Calculated properties

MgCu3Ga2 (P63/mmc); HSE06; D(E) averaged from about 0.4 eV below to about 0.4 eV above E_F 0.236 states/eV per atom
Ag2ClF2 (Fddd), Br on the Cl site, 1 in every 6 substituted; r2SCAN; unit cell dimension a 7.746 Å; lattice parameter b 9.065 Å; unit cell dimension c 9.667 Å; ⟨d_NN⟩ (dopant site, 2-fold coordination) 2.550 Å; change in average atomic volume 0.884 %
BaBr2H4O2(001) (C2/c), 3.8 Å thin film; r2SCAN+D3(BJ)-ATM; valence band maximum below the vacuum level 6.52 eV
LaAu10Ag2 (P-1), neutral Ag vacancy (site 2 of 2), 26-atom cell, from the pure elements; PBEsol; formation energy 0.65 eV
AgCo2Cu(100) (I4/mmm), 5.3 Å thin film; HSE06 (remark: doubtful); D(E) averaged from about 0.2 eV below to about 0.2 eV above E_F 0.268 states/eV per atom; spin polarisation near the Fermi level -1.98 %
molybdenum trioxide-II, Cd on the Mo site, 1 in every 8 substituted; optB86b-vdW (remark: doubtful: it includes the strain energy of another functional's geometry); substitutional energy 10.51 eV
SnGeO4 (Pmmm), Sb substituting for Sn (site 2 of 2), 1 in 6; PBEsol+D3(BJ) (remark: doubtful: it includes the strain energy of another functional's geometry); substitutional energy 1.42 eV
Hf2PtS4Se2 (P3m1); rVV10; E_form -1.19 eV/atom
S4TaW (R3m); rVV10; D(E) averaged from about 0.4 eV below to about 0.4 eV above E_F 0.358 states/eV per atom
InNb3 (Pm-3n), Al on the In site, 1 in every 8 substituted; BEEF-vdW; D(E) averaged from about 0.4 eV below to about 0.4 eV above E_F 1.310 states/eV per atom
CMg2Rh6(111) (Fm-3m), 4.5 Å thin film; vdW-DF2; workfunction 5.04 eV
BeCu2SnTe4 (I-4), As on the Te site, 1 in every 16 substituted; r2SCAN; calculated gap between the highest occupied and lowest unoccupied levels 0.000 eV
Pb4Th5 (P6_3/mcm), Sb on the Pb site (9-fold site), 1 in every 16 substituted; r2SCAN; D(E) averaged from about 0.4 eV below to about 0.4 eV above E_F 0.748 states/eV per atom
NbVW2 (F-43m), neutral vacant vanadium site, 32-atom supercell; TM; D(E) averaged from about 0.4 eV below to about 0.4 eV above E_F 0.839 states/eV per atom
SSb4Se7Si (R3m); TPSSh (remark: doubtful: it includes the strain energy of another functional's geometry); excess enthalpy over a mechanical mixture of F-43m Sb4SiSe8 and F-43m Sb4SiS8 -3.154 meV atom⁻¹
AgIn3Pt2Y3(10-10) (P-62m), 20.0 Å thin film; HSE06; calculated bandgap 0.00 eV
AlFeMnNb(110) (F-43m), 4.2 Å thin film; LDA (remark: doubtful: it includes the strain energy of another functional's geometry); E_surf 2.66 J/m^2
SnV7 (I4/mmm); HSE06; calculated bandgap 0.00 eV
F4O2Rb2Te(110) (C2/m), 10.4 Å thin film; HISS; valence band maximum below the vacuum level 7.75 eV
Ge2Rh2U(100) (P4/nmm), 6.2 Å thin film; HSE06 (remark: not the ground state; doubtful: it includes the strain energy of another functional's geometry); E_surf 1.54 J/m^2
Mo3S4Se4Ta (P1), As on the Se site (site 3 of 4), 1 in every 8 substituted; rVV10; D(E) averaged from about 0.4 eV below to about 0.4 eV above E_F 0.500 states/eV per atom
Co2Ni2Pd2Si3 (Amm2); SevenNet-0 (machine-learned potential); B_0 195 GPa
CrCsTe2 (R3m), neutral F interstitial defect, 28-atom supercell; HSE06; calculated maximum gap around the Fermi energy 0.829 eV; calculated gap between the highest occupied and lowest unoccupied levels 0.000 eV; total magnetization of the cell 20 Bohr magnetons; highest spin magnetic moment among all atomic sites 3.462 Bohr magnetons
AlBaCaCu (R3m), neutral vacant Cu site, 28-atom supercell, referenced to the pure elements; MACE-MPA-0 (machine-learned potential); formation energy 0.96 eV
LaPdZn2Si (Imm2), (100) surface, 8.5 Å film; PET-OMat-S (machine-learned potential); E_surf 0.92 J/m^2
Cu3Ni8 (C2/m), neutral N interstitial defect, 33-atom supercell; HSE06; total magnetization of the cell 16.26 Bohr magnetons; highest spin magnetic moment among all atomic sites 1.092 Bohr magnetons
BaFe2H6, (10-11)-cut slab, approximately 9 Å thick, indexed in the ordered unit cell, with Cl on the outermost H sites; r2SCAN (remark: doubtful: the cells may differ in a second way, such as a distortion that only some of them made, so their differences needn't come from the stated change); workfunction 4.88 eV
Pd5SnSe2, sheet; r2SCAN; unit cell dimension a 4.010 Å; separation of the outermost nuclei along the surface normal 6.934 Å
MoRh2W (Pmm2); WC; D(E) averaged from about 0.4 eV below to about 0.4 eV above E_F 0.783 states/eV per atom
Ga2In3N5 (Imm2), neutral vacant Ga site, 30-atom supercell; r2SCAN; calculated maximum gap around the Fermi energy 0.283 eV
STe2Zn3 (Imm2); r2SCAN (remark: doubtful); direction-averaged hole mass m_h (harmonic mean) 0.268 mₑ
HfTi7N4 (Imm2), (010) surface, 3.5 Å film; r2SCAN+SOC; workfunction 3.74 eV